First-principles data

Calculations on intermetallic IrRh2Co3 (Cm, #8) (+2.25% shear strain between [010] and [001]) with DFT (LDA) yield a density of states within about 0.2 eV of the Fermi energy of 1.410 states/eV per atom, a spin polarisation in the vicinity of the Fermi level of 10.70 % and a largest local magnetic moment (spin contribution) of 1.524 μ_B.